{"compound": "InGaZnO4 quenched into the amorphous state at 3 K ps⁻¹", "system": "O atom (bonded to 1 In, 1 Ga and 1 Zn; 3.18 Å from the defect) at an O vacancy (charge +2; the missing O was bonded to 3 In and 1 Zn; nearest metals In at 2.2 Å, In at 2.3 Å, In at 2.6 Å, Zn at 2.7 Å and Ga at 3.1 Å)", "method": "DFT-r2SCAN", "remark": "such values missed their lab check; a learned potential made the glass", "quadrupole coupling C_Q of ¹⁷O [MHz]": 4.34, "field-gradient asymmetry η": 0.33}